First-principles data

We ran ωB97M-V//ωB97X-D3(BJ) on the gas-phase ion-pair formation e⁻ + SiF2(NMe2) → SiF(NMe2)⁺ + F⁻ + e⁻ (remark: not checked against measurements) and found that its thermodynamic threshold energy at 0 K is 9.93 eV. We ran GGA-PBEsol on the band of the rock of SiH3 bonded to Ge (4 modes per cell) at the reacting site after the step Si2H6(g) → SiH3* + SiH3* (at the two atoms of one dimer (bare Ge and bare Ge)) on H/Ge(001)-(2×1) (fully covered apart from the reacting sites) (simulation cell of 2.6 nm²) (remark: not checked against measurements; the product may have lower forms) and found that its IR intensity per cell with the field normal to the surface is 0.5 km/mol. We ran ωB97X-D3(BJ) on gaseous Si(NH2)2 (name: diamidosilicon) and found that its Hirshfeld charge on Si is 0.18 e and its Hirshfeld partial charge of each amido group is -0.09 e. When an N atom (bonded to H and 2 C, and to Ir of the surface) of intact adsorbed HNMe2 on Ir(111), with a quarter layer of O in fcc hollows (2×2) (coverage 0.98 per nm²) is calculated with r²SCAN+rVV10, the interatomic distance between bonded N and H atoms is 1.02 Å, the interatomic distance between bonded N and C atoms is 1.48 Å, the adsorbate–surface N–Ir bond length is 2.20 Å and the height h above the top non-H atom of the adsorbate-free slab is 1.1 Å. When a substitutional Ir impurity at the Si site (Ir_Si) in alpha-quartz silica (charge 0, spin 3/2, about C1 symmetry, nucleus: Ir with 4 O at 1.84 to 1.86 Å, part of the defect and with the most spin) is calculated with HSE06 (remark: transition-metal guests' couplings missed their lab check; much of the isotropic part may be the PAW potential's error; the PAW potential made test molecules' isotropic parts too large; the orbital term is left out, and may be large; the isotropic part lacks core polarization; in a test radical the isotropic part was over 25% off the all-electron value), the isotropic ¹⁹³Ir hyperfine coupling a is -87.6 MHz. We ran r²SCAN+rVV10 on the antipolar Pbca phase of HfO2 (in-plane cell vectors of the polar phase's (001) plane scaled by +2% biaxial strain, own orientation of lowest energy) (remark: not checked against measurements) and found that its energy relative to the polar o-phase (Pca2_1) film is -27.0 meV per formula unit. We ran PBE0-D3(BJ)/SMD//B3LYP-D4 on the aqueous cleavage of the Si-O bond of Si(CH3)3-OSi(OH)3 (a cluster model of a silylated oxide or low-k film) by H2F3⁻ (3 further explicit waters, etchant at 1 mol/L, direct path with no adduct) (remark: this method missed its lab check) and found that its ΔG‡ at 25 °C (maximum rise in G from the reactants or any prior minimum) is 88.0 kJ mol⁻¹ and its log10 of the Eyring rate constant per bond (s⁻¹) at 25 °C and 1 M etchant is -2.6. When an O atom (bonded to 2 In and 1 Zn; 3.22 Å from the defect) at an O vacancy (charge 0; the missing O was bonded to 1 In, 1 Ga and 2 Zn; nearest metals Ga at 1.7 Å, Zn at 1.8 Å, Zn at 1.9 Å, In at 2.6 Å and Ga at 3.3 Å) in amorphous In-Ga-Zn oxide (In:Ga:Zn = 3:1:2) is calculated with r²SCAN (remark: not checked against measurements; a learned potential made the glass; with the core hole its sign may differ), the initial-state contribution to the O 1s binding energy shift from the average over O atoms in the defect-free film is -0.69 eV and the ΔE_B(O 1s, initial state) with respect to the same site in the defect-free cell is 0.03 eV.